DFT results

Formula	Symmetry	System	Theory	Remark	Result
Ga1 P1	-	N–vacancy pair moving on the P sublattice, singly positive	hybrid DFT (HSE06)	At the lowest form or the saddle a carrier is only weakly bound, and spreads over much of the supercell	migration barrier for 3D percolation 2.93 eV; highest solute-jump saddle-point energy Esp 2.93 eV
KGdPdO3	C2/m	(100) surface, ending in O over GdO, from the bulk band edges	hybrid DFT (HSE06)	-	valence band maximum below the vacuum level 4.33 eV
Ba1 S2 Sn1 (0 1 0) surface	P2₁/c, No. 14	top layer BaS, then Sn, from the bulk band edges	r2SCAN+rVV10	-	valence band maximum below the vacuum level 3.93 eV
Br1 Cu1 O2 Sr2	R3̄m, No. 166	antisite O on the Br sublattice (O_Br)	r2SCAN with HSE06 band edges	further charges may be stable	0–0 transition energy for electron capture starting from charge state 0 3.00 eV; dFC (electron capture, initial charge state 0) 0.69 eV; ⟨ħω⟩ (e⁻ capture, initial q = 0) 49 meV; classical energy barrier to non-radiative electron capture by the defect in charge state 0 1.95 eV; peak emission energy Eem for electron capture at charge 0 (if radiative) 2.32 eV; emission FWHM at 300 K for electron capture in charge state 0 0.50 eV
Au2 O3	Fdd2, No. 43	vacancy on the Au sublattice (V_Au), chemical potentials set by the host's decomposition products	r2SCAN with HSE06 band edges	further charges may be stable	ΔHf (EF = E_VBM + Eg/2) 3.36 eV
O5 Sc2 Zn2 (112̄0) surface	R3m, No. 160	top layer O5 Sc2 Zn2, then O5 Sc2 Zn2	DFT (r2SCAN)	-	Δz of surface Zn (positive away from the slab center) -0.38 Å
K1 Na1 Te1	Pnma, No. 62	vacancy on the K sublattice (V_K)	r2SCAN+rVV10 with HSE06 band edges	further charges may be stable	0–0 transition energy for electron capture starting from charge state 0 2.22 eV; dFC (electron capture, initial charge state 0) 0.47 eV; ⟨ħω⟩ (e⁻ capture, initial q = 0) 16 meV; Huang–Rhys factor (lower bound) for electron capture in the 0 charge state 29.0; classical energy barrier to non-radiative electron capture by the defect in charge state 0 1.62 eV; peak emission energy Eem for electron capture at charge 0 (if radiative) 1.75 eV
Sr4AgF10	R-3m	(01-18) surface, ending in F over F and Sr, from the bulk band edges	hybrid DFT (HSE06)	-	EA 5.19 eV
orthorhombic SiSe2	Ibam	As on Si's site, in the growth that favours it most	r2SCAN+rVV10 with HSE06 band edges	-	ΔHf (EF = E_VBM + Eg/2) 0.98 eV
O4 W1 Zn2	C2/c, No. 15	H in an interstitial position (Hᵢ)	DD-RSH-CAM	-	trap level Et − Ev (+1/0) 1.32 eV; trap depth Ec − Et (+1/0) 0.79 eV; trap level Et − Ev (0/−1) 1.94 eV; trap depth Ec − Et (0/−1) 0.17 eV
Ge4 La3 Pt2 Zn2	Immm, No. 71	neutral vacancy on the Zn sublattice (V_Zn), Zn-rich conditions	DFT (r2SCAN)	-	defect formation enthalpy ΔHf 0.98 eV
Sb2 Te3	C2/m, No. 12	I at the Te position (I_Te), crystallographic site 4i, (x, y, z) = (0.43, 0, 0.14)	r2SCAN+rVV10 with HSE06 band edges	-	trap level Et − Ev (+1/0) 0.52 eV; trap depth Ec − Et (+1/0) 0.00 eV